Simulation summary

the trigonal SrGeTeO6(11-20) surface [P312, #149] (7.6 Å thick film) was studied in HSE06 hybrid DFT, where its calculated direct gap Eg,dir equals 3.483 eV.
Within HSE06 hybrid DFT, Rb2ZrBrCl5 [I4mm] is found to have an atomic volume of 31.9 Å³ per atom.
Within DFT (PBEsol), Zn substituting for Al in Mg4AlSn [P4/mmm] (1 in 4) is found to have a density of electronic states g(E) within roughly 0.4 eV on either side of the Fermi level of 0.346 states/eV per atom.
Within DFT (PBEsol), a (11-20)-oriented film of BaLaPd2Ga2 (~9 Å thick) is found to have a length of lattice vector a of 7.792 Å, a cell length b of 8.159 Å, a ⟨dNN⟩ of 2.712 Å and an out-of-plane distance between the outermost atoms of 6.955 Å.
Within HSE06 hybrid DFT, the tetragonal Y2ScAg(110) surface [P4/mmm, #123] (7.4 Å thick film) is found to have a calculated electronic band gap of 0.00 eV.
Within vdW-DF3-opt1, the orthorhombic MgCdTe2(110) surface [Pmn21, #31] (11.9 Å thick film) (remark: doubtful: it includes the strain energy of another functional's geometry) is found to have a surface formation energy of 0.36 J/m².
Within r2SCAN meta-GGA, the trigonal VMoP2(10-10) surface [P-3m1, #164] (8.1 Å thick film) is found to have a surface formation energy of 1.75 J/m².
Within r2SCAN meta-GGA, a neutral O interstitial defect in hexagonal Fr3As [P63/mmc, #194] (supercell of 24 atoms) is found to have a density of electronic states g(E) within roughly 0.4 eV on either side of the Fermi level of 1.091 states/eV per atom.
the monoclinic BaSiSe3(001) surface [C2/m, #12] (5.3 Å thick film) was studied in vdW-DF3-opt1, where its ionization potential (IP) equals 5.40 eV.
A neutral Ni vacancy (site 3 of 3) in rhombohedral Mg2GdNi9 [R-3m, #166] (36-atom supercell, referenced to the pure elements) was studied in DFT (PBEsol), where its formation energy equals 1.66 eV.
Te incorporated on the Bi sublattice (site 2 of 2) in rhombohedral SrPdBi2O6 [R3, #146] (substitution level 1/8) was studied in HSE06 hybrid DFT (remark: doubtful: it includes the strain energy of another functional's geometry), where its energy of substitution equals 0.81 eV.
the orthorhombic TaAsTe(001) surface [Immm, #71] (12.9 Å thick film) was studied in HSE06 hybrid DFT (remark: doubtful), where its density of electronic states g(E) within roughly 0.2 eV on either side of the Fermi level equals 0.473 states/eV per atom.
Zr4CO [Pnc2] was studied in HSE06 hybrid DFT, where its density of electronic states g(E) within roughly 0.4 eV on either side of the Fermi level equals 0.521 states/eV per atom.
Within PET-OMat-S (machine-learned potential), tetragonal MgBeGe2P4 [I-4, #82] is found to have an elastic stiffness constant C44 of 53.56 GPa, a VRH Poisson's ratio of 0.253, a polycrystalline P-wave velocity of 6.387 km s⁻¹, a speed of sound (shear waves, polycrystal) of 3.672 km s⁻¹ and a Debye temperature from elastic constants of 446.6 K.
The (010) surface of Hf3Mo2Pd [Cmmm] (6.9 Å film) was studied in HISS, where its density of electronic states g(E) within roughly 0.2 eV on either side of the Fermi level equals 0.736 states/eV per atom.
Within mTASK, ScFe4Si2 [P42/mnm] is found to have a net magnetic moment μ of 1.33 μB per atom.